Calculations on the gas-phase electron-impact dissociative ionization e + CClI$_2$ → CClI⁺ + I + 2e with PBE0-D3(BJ)//ωB97X-D3(BJ) (remark: not checked against measurements) yield a thermochemical threshold E$_{th}$(0 K) of 10.41 eV.